Calculated properties

[DFT (PBE)] Co3Pd2Ni2 (R3m): density of states within about 0.2 eV of the Fermi level = 1.310 states/eV per atom, spin polarisation near the Fermi level = -72.46 %, largest spin moment on one atom = 1.864 μB
[DFT-LDA] TaSi (P63/mmc): density of states within about 0.2 eV of the Fermi level = 0.815 states/eV per atom
[DFT (PBEsol)] TiHfCN (R3m): density of states within about 0.2 eV of the Fermi level = 0.297 states/eV per atom, mean Fermi velocity = 6.659 10⁵ m/s
[DFT (PBE)] AuCu (Pm-3m): density of states within about 0.2 eV of the Fermi level = 0.322 states/eV per atom, energy relative to the P-6m2 structure = -72.65 meV/atom
[PBE+D3(BJ)] Sb2AsPF (C2/m), +1% biaxial strain in the (001) plane: density of states within about 0.2 eV of the Fermi level = 0.167 states/eV per atom, energy relative to the unstrained cell = 1.068 meV/atom, mean in-plane stress, positive in tension = 0.822 GPa
[r2SCAN+rVV10] CoNi3Si4 (Pm): density of states within about 0.2 eV of the Fermi level = 0.259 states/eV per atom
[DFT (PBEsol)] Mn2Ni4CdGa (R-3m), cell parameters taken from Mn2Ni4InGa: density of states within about 0.2 eV of the Fermi level = 0.737 states/eV per atom, spin polarisation near the Fermi level = -37.11 %, largest spin moment on one atom = 3.387 μB
[AM05] Ca6BiSiN2 (Fm-3m): density of states within about 0.2 eV of the Fermi level = 0.501 states/eV per atom